Computed values

| Crystal | Symmetry | Theory | Remark | ΔHf [eV atom⁻¹] |
|---|---|---|---|---|
| trigonal Cd4Zn2SeTe5 | P3m1, #156 | r2SCAN+rVV10+SOC | doubtful: it includes the strain energy of another functional's geometry | -0.53 |
| Zr4B2TeSe | P-6m2 | TPSS | - | -1.02 |
| Al3BAs4 | R3m | MACE-MPA-0 (machine-learned potential) | - | -0.20 |
| monoclinic V2TiBaO8 | C2/m, #12 | HSE06 | - | -2.87 |
| tetragonal Sn2InAu2Sb | P-4m2, #115 | vdW-DF-cx | doubtful: it includes the strain energy of another functional's geometry | -0.10 |
| cubic In4SbAs3 | Pm-3m, #221 | PET-OMAD-S (machine-learned potential) | - | -0.01 |
| tetragonal Pt2Nb2Ca | I4/mmm, #139 | PET-OMat-S (machine-learned potential) | - | -0.39 |
| monoclinic AgCoTe4 | P2/m, #10 | BEEF-vdW | - | -0.05 |